First-principles data

According to harmonic transition-state theory on r2SCAN+rVV10//rev-vdW-DF2, the reaction MoCp2* → Mo(Cp)* + (Cp)* on Mo(321) (remark: the same calculation in rev-vdW-DF2 missed its lab check on barriers; the barrier may be too low, as DFT didn't follow the whole path) has a log10 of the forward rate coefficient in s⁻¹ at 200 °C of 10.4, a log10 of the forward rate coefficient in s⁻¹ at 300 °C of 10.8, a log10 of the forward rate coefficient in s⁻¹ at 400 °C of 11.2 and a log10 of the reverse rate constant in s⁻¹ at 300 °C, per site at unit coverages of 6.5.
According to harmonic transition-state theory on r2SCAN+rVV10//rev-vdW-DF2, the reaction N2H4* → 2 NH2* on Ru(0001) precovered with 0.6 cymene per nm² (1.59 nm² cell, cymene: p-cymene) (remark: the same calculation in rev-vdW-DF2 missed its lab check on clean surfaces' barriers) has a log10 of the forward rate coefficient in s⁻¹ at 200 °C of 9.6, a log10 of the forward rate coefficient in s⁻¹ at 300 °C of 10.2, a log10 of the forward rate coefficient in s⁻¹ at 400 °C of 10.7 and a log10 of the reverse rate constant in s⁻¹ at 300 °C, per site at unit coverages of -7.0.